Crystal  Case  Method  Remark  Quadrupole coupling C_Q of ¹⁷O [MHz]
amorphous oxide of In and Zn in the atomic ratio 1:2  O atom (bonded to 2 In and 2 Zn at 1.89 to 2.30 Å), defect-free, quenched sample 7  LAK on r²SCAN geometries  such values missed their lab check; a learned potential made the glass  -1.98
amorphous indium gallium zinc oxide with an atomic ratio of In:Ga:Zn = 2:3:1  O atom (bonded to 2 In and 1 Ga; 3.40 Å from the defect) at an O vacancy (charge +2; the missing O was bonded to 2 In, 1 Ga and 1 Zn; nearest metals In at 2.1 Å, Ga at 2.2 Å, In at 2.3 Å, Zn at 2.6 Å and In at 3.2 Å)  LAK on r²SCAN geometries  such values missed their lab check; a learned potential made the glass  5.13